First-principles data

crystal & system & method & remark & result \\
\hline
bare Cu(111) & Cl atom (bonded to 3 Cu of the surface) of reacted ClF (split into F (on Cu) and Cl (on Cu)), coverage 1.14 per nm² & RPBE ΔSCF on r2SCAN+rVV10 geometries & not checked against measurements; other products may be lower & core-level Cl 2p3/2 binding-energy shift (relative to Cl bonded to F in gaseous ClF, after adding the adsorbate-free surface's work function) -6.29 eV \\
bare Ru(0001) surface & Cl atom (in Cl3OW; bonded to W, and to 2 Ru of the surface) of reacted WOCl4 (split into Cl3OW (on Ru) and Cl (on Ru)), coverage 0.99 per nm² & RPBE ΔSCF on r2SCAN+rVV10 geometries & not checked against measurements; other products may be lower & core-level Cl 2p3/2 binding-energy shift (relative to Cl bonded to W in gaseous WOCl4, after adding the adsorbate-free surface's work function) -2.28 eV \\